RaCeN<sub>2</sub> (P6<sub>3</sub>/mmc, #194)
functional: r2SCAN
nearest neighbours (Ce–N): 2.46 Å
nearest neighbours (Ra–N): 2.95 Å

Sr2VS4 (Pnn2)
functional: r2SCAN+rVV10
nearest neighbours (V–S): 2.19 Å
nearest neighbours (Sr–S): 2.86 Å